crystal	symmetry	system	functional	remark	result
monoclinic Lu2O3	-	H_i	r2SCAN	-	binding energy of one added H atom -2.37 eV; volume that one added H atom takes up 1.6 Å³; change of the cell's net moment with one H atom added 1 μB
Zr9Ta3Pd32Al14	R3m, no. 160	H_i	r2SCAN	-	binding energy of one added H atom 0.67 eV; volume that one added H atom takes up -0.2 Å³; change of the cell's net moment with one H atom added 0.00 μB
Ta3Re	Immm, no. 71	H_i	PBEsol	-	binding energy of one added H atom 0.12 eV; volume that one added H atom takes up 2.9 Å³; change of the cell's net moment with one H atom added 0.00 μB
Heusler Co2FeGa	-	H_i	r2SCAN	in a cell of 16 atoms	binding energy of one added H atom -0.69 eV; volume that one added H atom takes up 4.1 Å³
LiMnP3O9	P2_12_12_1, no. 19	H_i	r2SCAN+U	-	binding energy of one added H atom -2.57 eV; volume that one added H atom takes up 3.3 Å³; change of the cell's net moment with one H atom added 1 μB
Hf4ZrN4	I4/m, no. 87	H_i	r2SCAN	-	binding energy of one added H atom 0.36 eV; volume that one added H atom takes up -0.4 Å³; change of the cell's net moment with one H atom added 0.00 μB
Cu11Mg2BeInSn5Te20	P1, no. 1	H_i	r2SCAN+rVV10	-	binding energy of one added H atom -1.13 eV; volume that one added H atom takes up 18.0 Å³; change of the cell's net moment with one H atom added 0.00 μB
Pt3AgSn4	P6_3/mmc, no. 194	H_i	BEEF-vdW	in a cell of 16 atoms	binding energy of one added H atom -0.87 eV; volume that one added H atom takes up 4.9 Å³
Ni3Ga3Si4	Im-3m, no. 229	H_i	r2SCAN	-	binding energy of one added H atom -1.15 eV; volume that one added H atom takes up 7.1 Å³; change of the cell's net moment with one H atom added 0.00 μB
Sc6V24C25	Cm	interstitial H	r2SCAN	-	binding energy of one added H atom 0.46 eV; volume that one added H atom takes up 0.3 Å³; change of the cell's net moment with one H atom added 0.00 μB
CrTi2N3	C2/m, no. 12	H_i	r2SCAN	-	binding energy of one added H atom -2.40 eV; volume that one added H atom takes up 4.1 Å³; change of the cell's net moment with one H atom added 0.95 μB
Sc2InGe2	P4/mbm, no. 127	H_i	r2SCAN	-	binding energy of one added H atom -0.46 eV; volume that one added H atom takes up 4.0 Å³; change of the cell's net moment with one H atom added 0.00 μB
Be3N2	P63/mmc	interstitial H	r2SCAN	-	binding energy of one added H atom -3.58 eV; volume that one added H atom takes up 2.5 Å³; change of the cell's net moment with one H atom added 1 μB
Mo2TcGe3Si3	Cmme	interstitial H	r2SCAN	-	binding energy of one added H atom -1.36 eV; volume that one added H atom takes up 6.7 Å³
r-BN	-	H_i	r2SCAN	-	binding energy of one added H atom -2.47 eV; volume that one added H atom takes up 13.6 Å³; change of the cell's net moment with one H atom added 1 μB
K3Fe2Co10As36	P-3, no. 147	H_i	PBEsol	-	binding energy of one added H atom -0.83 eV; volume that one added H atom takes up 4.5 Å³; change of the cell's net moment with one H atom added 0.00 μB
Li2PrBO4	I-42m	interstitial H	r2SCAN	4f moments left out	binding energy of one added H atom -2.81 eV; volume that one added H atom takes up 3.3 Å³; change of the cell's net moment with one H atom added 1 μB
Sc3V13C14	R32, no. 155	H_i	r2SCAN	-	binding energy of one added H atom 1.15 eV; volume that one added H atom takes up 0.5 Å³; change of the cell's net moment with one H atom added 0.00 μB
MoGeSi	Pnma, no. 62	H_i	r2SCAN	-	binding energy of one added H atom -0.93 eV; volume that one added H atom takes up 3.1 Å³; change of the cell's net moment with one H atom added 0.00 μB
Lu3Ga5O12 garnet	-	H_i	r2SCAN	-	binding energy of one added H atom -2.57 eV; volume that one added H atom takes up 8.4 Å³; change of the cell's net moment with one H atom added 0.00 μB
CoNi12Ga2Sb	I4/mmm	interstitial H	r2SCAN	-	binding energy of one added H atom 0.18 eV; volume that one added H atom takes up 1.6 Å³; change of the cell's net moment with one H atom added -1.15 μB; net moment lost on adding one H atom 1.15 μB
WFeSi	Ama2, no. 40	H_i	r2SCAN	-	binding energy of one added H atom -0.84 eV; volume that one added H atom takes up 2.3 Å³; change of the cell's net moment with one H atom added 0.56 μB
ZrAsP	P4/nmm, no. 129	H_i	r2SCAN	-	binding energy of one added H atom -0.85 eV; volume that one added H atom takes up 6.2 Å³; change of the cell's net moment with one H atom added 0.00 μB
RuOsSi2	Fm-3m	interstitial H	r2SCAN	-	binding energy of one added H atom -1.98 eV; volume that one added H atom takes up 4.1 Å³; change of the cell's net moment with one H atom added 0.00 μB
Co5Si	Pmmn, no. 59	H_i	r2SCAN	-	binding energy of one added H atom -0.38 eV; volume that one added H atom takes up -0.1 Å³; change of the cell's net moment with one H atom added -0.81 μB; net moment lost on adding one H atom 0.81 μB
Ni16GaSi31	I-43m, no. 217	H_i	LDA	-	binding energy of one added H atom -1.29 eV; volume that one added H atom takes up 4.3 Å³; change of the cell's net moment with one H atom added 0.00 μB
Fe3Ge	Pm-3m, no. 221	H_i	r2SCAN	-	binding energy of one added H atom -0.12 eV; volume that one added H atom takes up 2.9 Å³; change of the cell's net moment with one H atom added 0.46 μB; net moment lost on adding one H atom -0.46 μB
Sc4Ti9C11	C2/m, no. 12	H_i	r2SCAN	-	binding energy of one added H atom 1.38 eV; volume that one added H atom takes up -1.0 Å³; change of the cell's net moment with one H atom added -0.87 μB
Fe2AlB2	Cmmm, no. 65	H_i	r2SCAN	-	binding energy of one added H atom -0.61 eV; volume that one added H atom takes up 2.7 Å³; change of the cell's net moment with one H atom added 0.68 μB; net moment lost on adding one H atom -0.68 μB
K11Zr26N39	P-1, no. 2	H_i	r2SCAN	-	binding energy of one added H atom 1.76 eV; volume that one added H atom takes up -1.4 Å³; change of the cell's net moment with one H atom added -1.5 μB
ScW2B4	Immm	interstitial H	r2SCAN	in a cell of 28 atoms	binding energy of one added H atom -1.51 eV; volume that one added H atom takes up 2.9 Å³
BeAl4B2O10	P-1	interstitial H	r2SCAN	-	binding energy of one added H atom -3.94 eV; volume that one added H atom takes up 3.3 Å³; change of the cell's net moment with one H atom added 1 μB